DFT results

crystal & space group & case & method & remark & result \\
\hline
CrRh & P4/mmm & - & DFT-HSE06 & doubtful: it includes the strain energy of another functional's geometry & E$_{f}$ 0.52 eV/atom \\
magnesium cyanamide (MgCN$_{2}$) & R$\bar{3}$m & substitutional Ge impurity at the N site (Ge$_\text{N}$), 1 in 32 & vdW-DF2 & doubtful: it includes the strain energy of another functional's geometry & substitution energy E$_{sub}$ 6.37 eV \\
Sr$_{3}$MnN$_{3}$ & P6$_{3}$/m & substitutional B impurity at the N site (B$_\text{N}$), 1 in 12 & DFT-PBEsol & - & substitution energy E$_{sub}$ 2.98 eV \\
LaLuTa2O8 & P2 & W substituting for Ta (site 2 of 2), 1 in 4 & BLYP & - & total spin moment per cell 1 μB; max. atomic spin moment m$_{s}$ 0.647 μB \\